| Compound | Case | Theory | Remark | Effective correlation energy U_eff at charge state 0 [eV] | Effective correlation energy U_eff at charge state -1 [eV] |
|---|---|---|---|---|---|
| an O vacancy near the interface of SiO2 on the polar faces of 4H-SiC | 1.7 Å into the amorphous SiO2 from interface 2, the C face, (000-1), of 4H-SiC against SiO2, at a site bonded to 2 Si | DFT (r2SCAN) | one site in one model; involves a charge that breaks a bond of the interface's own; the same calculation in HSE06 missed its lab check | 1.60 | 1.06 |